DFT results

[SOGGA] GaMo4C2As [P-6m2, #187], in the V4GaC2As lattice: density of states within about 0.2 eV of the Fermi energy = 0.514 states/eV per atom
[DFT (PBEsol)] Rh5Nb [Cmmm, #65], biaxially strained by -2.4% in the (001) plane: density of states within about 0.2 eV of the Fermi energy = 0.796 states/eV per atom, energy relative to the unstrained structure = 24.96 meV atom⁻¹, avg. in-plane stress (+ = tension) = -12.33 GPa
[DFT (PBEsol)] Li3Tl [Fm-3m], at 3 GPa: density of states within about 0.2 eV of the Fermi energy = 0.358 states/eV per atom, average band velocity magnitude at E_F = 8.985 10⁵ m/s
[DFT (PBEsol)] CoTa2 [I4/mcm, #140], biaxially strained by +1% in the (110) plane (remark: doubtful: the average over energy may be far from the value at the Fermi level itself, and can even change the other way): density of states within about 0.2 eV of the Fermi energy = 0.848 states/eV per atom
[WC] PtZn2In [I-4m2]: density of states within about 0.2 eV of the Fermi energy = 0.173 states/eV per atom, average band velocity magnitude at E_F = 11.09 10⁵ m/s
[hybrid DFT (HSE06)] NbHf2CN2 [I4/mmm, #139]: density of states within about 0.2 eV of the Fermi energy = 0.235 states/eV per atom
[hybrid DFT (HSE06)] TaMoCuPt [Pmmm], on the lattice of TaMoIrPt: density of states within about 0.2 eV of the Fermi energy = 0.541 states/eV per atom, average band velocity magnitude at E_F = 5.505 10⁵ m/s
[DFT (PBEsol)] ZnV3 [Pm-3n, #223]: density of states within about 0.2 eV of the Fermi energy = 1.851 states/eV per atom, G_VRH = 41.28 GPa, VRH-averaged elastic modulus E = 115.1 GPa, single-crystal elastic constant C11 = 277.1 GPa, single-crystal elastic constant C12 = 134.0 GPa, single-crystal elastic constant C44 = 28.08 GPa